compound	space group	theory	result
ordered Ta0.5Nb0.5O2	C2/m	r2SCAN with spin–orbit coupling	SOC-induced valence-band spin splitting 0.00 meV; k-linear spin-splitting coefficient of the valence band 0.00 eV Å; spin-splitting energy ΔE (CB) 0.00 meV; SOC-induced spin-splitting parameter α (conduction band) 0.00 eV Å
rubidium bismuth chloride (RbBiCl14)	P1	r2SCAN with spin–orbit coupling	SOC-induced valence-band spin splitting 11 meV; k-linear spin-splitting coefficient of the valence band 0.06 eV Å; spin-splitting energy ΔE (CB) 22 meV
C3H8AgN5O2	P21	r2SCAN with spin–orbit coupling	SOC-induced valence-band spin splitting 0.00 meV; spin-splitting energy ΔE (CB) 1 meV
Sr2O(CN2)	R-3m	r2SCAN with spin–orbit coupling	SOC-induced valence-band spin splitting 0.00 meV; k-linear spin-splitting coefficient of the valence band 0.00 eV Å; spin-splitting energy ΔE (CB) 0.00 meV; SOC-induced spin-splitting parameter α (conduction band) 0.00 eV Å
K2SnAs2S6	P-3	r2SCAN with spin–orbit coupling	SOC-induced valence-band spin splitting 0.00 meV; k-linear spin-splitting coefficient of the valence band 0.00 eV Å; spin-splitting energy ΔE (CB) 0.00 meV; SOC-induced spin-splitting parameter α (conduction band) 0.00 eV Å
C10H22Cl4N2Pd	P21/c	r2SCAN with spin–orbit coupling	SOC-induced valence-band spin splitting 0.00 meV; k-linear spin-splitting coefficient of the valence band 0.00 eV Å; spin-splitting energy ΔE (CB) 0.00 meV; SOC-induced spin-splitting parameter α (conduction band) 0.00 eV Å
potassium radium tantalum sulfide (KRaTaS4)	P21/m	r2SCAN with spin–orbit coupling	SOC-induced valence-band spin splitting 0.00 meV; k-linear spin-splitting coefficient of the valence band 0.00 eV Å; spin-splitting energy ΔE (CB) 0.00 meV; SOC-induced spin-splitting parameter α (conduction band) 0.00 eV Å
Ba2Ta2O7	Cmcm	r2SCAN with spin–orbit coupling	SOC-induced valence-band spin splitting 0.00 meV; k-linear spin-splitting coefficient of the valence band 0.00 eV Å; conduction-band spin-orbit splitting Δ_SO 0.37 eV; spin-splitting energy ΔE (CB) 0.00 meV; SOC-induced spin-splitting parameter α (conduction band) 0.00 eV Å